Calculated properties

## Mg3Zr12N16 [Im-3m]
r²SCAN results
net spin moment: 0.00 μB per atom

## HfZr2TiPt4 [Cm]
r²SCAN results
net spin moment: 0.00 μB per atom